compound & space group & system & theory & calculated minimum vertical band gap [eV] \\
\hline
Bi2WO6 & Aea2 & -2.25% uniaxial strain along [010], other dimensions held & GW (G0W0 from HSE06) & 3.646 \\
NaScSe2 & #164 & - & HSE & 2.998 \\
SrCa2PbTeSe3 & Pm & - & LDA & 1.870 \\
NaCuC2 & #123 & - & HSE & 2.169 \\
AlPS4 & #82 & -2% biaxial strain in the (001) plane & HSE & 3.844 \\
Mg2Sn2Se3Te & Cm & -1% biaxial strain in the (100) plane & LDA & 0.702 \\
Ca2LaTaO6 & R-3 & at 5 GPa & WC & 4.038 \\
KAlPH & #186 & on the lattice of RbAlPH & AM05 & 2.674 \\